Hf4Se5S3 (space group Pm), Pm order with 33% unlike pairs by optB86b-vdW (remark: doubtful: it includes the strain energy of another functional's geometry) → total energy with respect to the Pm configuration with 54% unlike-atom pairs -1.699 meV atom⁻¹